Task: estimate the r²SCAN+rVV10 result for Ba3Sc2H2O5 (I4/mmm, #139).
Answer: formation energy -2.9 eV per atom